Simulation summary

Al2SSi [I-42d] was studied in r2SCAN, where its hole mass (harmonic mean over directions) equals 0.597 m_e, its shear modulus (Hill average) equals 38.78 GPa, its Young's modulus (Hill average) equals 98.62 GPa, its elastic constant C11 equals 103.8 GPa, its elastic constant C12 equals 58.86 GPa and its elastic constant C13 equals 52.44 GPa.
Within PBEsol, Ge2O6Ti [C222] (remark: doubtful) is found to have a hole mass (harmonic mean over directions) of 3.443 m_e.
Within PBEsol, Br3CsPd [C2/m] is found to have a hole mass (harmonic mean over directions) of 1.978 m_e, a shear modulus (Hill average) of 3.55 GPa, a Young's modulus (Hill average) of 9.39 GPa, a Poisson's ratio (Hill average) of 0.322 and a longitudinal speed of sound in a polycrystal of 1.746 km/s.
Within r2SCAN+rVV10, AsCa2MgP [Cmc21] is found to have a hole mass (harmonic mean over directions) of 2.215 m_e.
Within PBEsol, BrI2Na3 [I4/mmm] (remark: doubtful) is found to have a hole mass (harmonic mean over directions) of 0.842 m_e.
ordered Cd0.25Hg0.25Zn0.5Te [Cm] was studied in r2SCAN+D3(BJ)-ATM, where its hole mass (harmonic mean over directions) equals 0.208 m_e.
Within r2SCAN, Zn5Se2Te3 [Imm2] is found to have a hole mass (harmonic mean over directions) of 0.385 m_e.
H2HfSe [R-3m] was studied in rVV10, where its hole mass (harmonic mean over directions) equals 0.549 m_e, its shear modulus (Hill average) equals 31.11 GPa, its Young's modulus (Hill average) equals 78.86 GPa, its elastic constant C11 equals 181.1 GPa and its elastic constant C12 equals 55.51 GPa.
Within r2SCAN, I4In2RbTl [P2/m] (remark: doubtful) is found to have a hole mass (harmonic mean over directions) of 0.376 m_e.
ordered Cd0.25Zn0.75S0.25Te0.75 [Amm2] was studied in BEEF-vdW, where its hole mass (harmonic mean over directions) equals 0.187 m_e, its shear modulus (Hill average) equals 19.40 GPa, its Young's modulus (Hill average) equals 50.45 GPa, its highest zone-centre vibration of the computed cell equals 241.7 cm⁻¹, its Poisson's ratio (Hill average) equals 0.300 and its longitudinal speed of sound in a polycrystal equals 3.638 km/s.
A freestanding sheet of S6Sn2Zr [P-31m] (N = 2 layers) was studied in LDA, where its hole mass (harmonic mean over directions) equals 1.603 m_e.
Within r2SCAN, a freestanding sheet of GeI2 [R-3m] (N = 3 layers) is found to have a hole mass (harmonic mean over directions) of 1.275 m_e.
Within r2SCAN, ordered BeCdS0.5Te1.5 [Pmm2] is found to have a hole mass (harmonic mean over directions) of 0.320 m_e.
Pt2RbSSe2 [C2/m] was studied in r2SCAN, where its hole mass (harmonic mean over directions) equals 1.040 m_e and its energy of mixing from RbPt2Se3 and RbPt2S3 in the R-3m structure equals 2.001 meV/atom.
A sheet of TeAsCl [P63mc] (1 layer) was studied in LDA, where its hole mass (harmonic mean over directions) equals 0.872 m_e.
ordered K0.5Na1.5O [Imma] was studied in PBEsol (remark: doubtful), where its hole mass (harmonic mean over directions) equals 4.744 m_e.
Within SOGGA11, GaInN3Sc [Cc] (remark: doubtful) is found to have a hole mass (harmonic mean over directions) of 2.891 m_e.
Mn2O8SSe [Amm2] was studied in BLYP+U, where its hole mass (harmonic mean over directions) equals 1.204 m_e and its largest spin moment on one atom equals 4.653 μB.
Within SOGGA, F2MnS6 [C2/m] (remark: not the ground state; doubtful) is found to have a hole mass (harmonic mean over directions) of 2.736 m_e.
Within r2SCAN, Al3N4Y [Pm-3m] is found to have a hole mass (harmonic mean over directions) of 0.438 m_e.
Within r2SCAN, AsGa6PSb4 [C2] is found to have a hole mass (harmonic mean over directions) of 0.079 m_e and an energy of mixing from Ga6PAs5 and Ga6PSb5 in the C2 structure of 9.291 meV/atom.
ordered Sn0.75Ge0.25S0.25Se1.75 [Cm] was studied in r2SCAN, where its hole mass (harmonic mean over directions) equals 0.423 m_e.
Na2O4PTl [I-42m] was studied in MS0 (remark: doubtful), where its hole mass (harmonic mean over directions) equals 0.864 m_e.
Within r2SCAN+D3(BJ), HfSSe [C2/c] is found to have a hole mass (harmonic mean over directions) of 0.675 m_e.